Computed values

r²SCAN+rVV10 with HSE06 band edges gives monoclinic LuNbO4 (010) with a cubic ZnS (110) overlayer a valence offset (film less substrate) of 2.51 eV and a conduction offset (film less substrate) of 0.706 eV.
r²SCAN+rVV10 with HSE06 band edges predicts that hexagonal GaN (11-20) with an orthorhombic InVO4 (011) overlayer has a valence offset (film less substrate) of -2.00 eV and a conduction offset (film less substrate) of -0.551 eV.
r²SCAN+rVV10 with HSE06 band edges gives cubic RbH (100) with a cubic NaBr (100) overlayer a valence offset (film less substrate) of -0.834 eV and a conduction offset (film less substrate) of 0.602 eV.
r²SCAN predicts that Sr7In3O2 [No. 65] (remark: the magnetic order is undecided) has a largest atomic moment of 0.10 μB, a magnetisation of 0.01 T and a size of the spin polarisation at Fermi level of 12 %.
r²SCAN+rVV10 with HSE06 band edges predicts that hexagonal MoSe2 (0001) with a tetragonal SnF4 (001) overlayer has a valence offset (film less substrate) of -5.60 eV and a conduction offset (film less substrate) of -1.46 eV.
r²SCAN+rVV10 with HSE06 band edges predicts that fcc Au (100) on a cubic SrTiO3 (100) substrate (remark: this method failed a lab check: a barrier's change between two metals on one substrate) has an electron barrier of 0.566 eV and a hole barrier of 2.77 eV.
r²SCAN+rVV10 gives a cubic LuMg (100)/cubic ZrN (100) stack a work of separation of 2.17 J/m², a shortest distance across of 2.39 Å and a contact potential of 1.08 eV.
r²SCAN+rVV10 predicts that a cubic SrS (100)/hexagonal MoSe2 (0001) stack has a work of separation of 0.374 J/m², a shortest distance across of 3.57 Å and an interface dipole of -0.221 eV.